r2SCAN with HSE06 band edges predicts that manganese replacing zinc (Mn_Zn) in ZnInGaO4 in R3m, rhombohedral (remark: less sure for a partly filled d or f shell; an unsure finite-size correction; the host's gap may be too narrow; this method missed its lab check) has a transition level above valence band (+3/+2) of 0.86 eV and a transition level below conduction band (+3/+2) of 2.16 eV.
DD-RSH-CAM gives chromium at an interstitial site (Cr_i) in beta-Si3N4 in P6_3/m, hexagonal (remark: a lower state may be missing; less sure for a partly filled d or f shell; the carriers may be the host's own; a charge may not be stable; this method missed its lab check) a transition level above valence band (-1/-4) of 6.23 eV and a transition level below conduction band (-1/-4) of 0.66 eV.
r2SCAN with HSE06 band edges gives chromium replacing magnesium (Cr_Mg) in MgO (remark: less sure for a partly filled d or f shell; the host's gap may be too narrow; this method missed its lab check) a transition level above valence band (+2/+1) of 0.98 eV, a transition level below conduction band (+2/+1) of 5.56 eV, a transition level above valence band (+1/0) of 4.84 eV and a transition level below conduction band (+1/0) of 1.70 eV.
dielectric-dependent range-separated hybrid r2SCAN gives single O adatom on a freestanding 1T-SnS2 monolayer (remark: the same atoms are lower as another defect; such values missed their lab check) a transition level above valence band (+2/0) of 0.87 eV, a transition level below conduction band (+2/0) of 2.72 eV and a transition level relative to the vacuum level (+2/0) of -7.16 eV.
HSE06 on r2SCAN geometries predicts that an extra Mg atom in hydrogenated amorphous silicon carbide (SiC:H) with 42% H (mean over cells' lowest sites) (remark: not checked against measurements; the glass is a bond-switching model) has a transition level above valence band (+2/0) of 0.99 eV.
G0W0@r2SCAN + r2SCAN relaxation energies predicts that tungsten at an interstitial site (W_i) in trigonal LiNbO3 (remark: a lower state may be missing; spin-orbit coupling matters here, and is left out; less sure for a partly filled d or f shell; an unsure finite-size correction; the host's gap is unsure; the guest may have taken a host atom's site; not converged with the cell's size; not checked against measurements) has a transition level above valence band (+6/+5) of 3.37 eV.
HSE gives a missing hafnium atom (v_Hf) in o-HfO2 in Pca2_1, orthorhombic (μ_tot(q = -2) = 0 μB, μ_tot(q = -3) = 1 μB, q = -3 in a metastable atomic configuration) (remark: one charge is never the lowest (negative U)) a transition level above valence band (-2/-3) of 2.19 eV and a transition level below conduction band (-2/-3) of 3.90 eV.
r2SCAN with HSE06 band edges gives W on Hf's site in HfZrO4 in Cmmm (remark: spin-orbit coupling matters here, and is left out; less sure for a partly filled d or f shell; the host's gap may be too narrow) a transition level above valence band (+2/+1) of 2.99 eV, a transition level below conduction band (+2/+1) of 2.31 eV, a transition level above valence band (+1/0) of 3.56 eV, a transition level below conduction band (+1/0) of 1.73 eV, a transition level above valence band (0/-1) of 3.98 eV and a transition level below conduction band (0/-1) of 1.32 eV.
HSE predicts that interstitial O in amorphous In-Zn oxide (In:Zn = 1:3) (at a site where it rests at charge 0 as a peroxide ion, with O bonded to Zn at 2.07 Å, In at 2.28 Å, In at 2.41 Å, and O bonded to Zn at 2.05 Å, Zn at 2.10 Å, In at 2.22 Å) (remark: a learned potential made the glass; not checked against measurements, and a related check on crystals missed; one site in one model; includes a lasting rearrangement of the glass) has a transition level above valence band (0/-2) of 1.29 eV.
r²SCAN gives rhenium replacing silicon (Re_Si) in low quartz (SiO2) (spin-polarized, total moment 2 μB at charge state +1 and 1 μB at charge state 0) (remark: this method missed its lab check) a transition level above valence band (+1/0) of 3.08 eV and a transition level below conduction band (+1/0) of 3.52 eV.
rev-vdW-DF2 predicts that Zr_Mo in free-standing monolayer 2H-MoS2 (remark: such values missed their lab check) has a transition level above valence band (+1/0) of -0.24 eV, a transition level below conduction band (+1/0) of 1.97 eV, a transition level relative to the vacuum level (+1/0) of -6.40 eV, a transition level above valence band (0/-1) of 0.65 eV, a transition level below conduction band (0/-1) of 1.08 eV and a transition level relative to the vacuum level (0/-1) of -5.51 eV.
r2SCAN+rVV10 with HSE06 band edges predicts that lanthanum replacing molybdenum (La_Mo) in 2H-MoSe2 (remark: less sure for a partly filled d or f shell; a charge may not be stable; this method missed its lab check) has a transition level above valence band (-2/-3) of 1.20 eV and a transition level below conduction band (-2/-3) of 0.20 eV.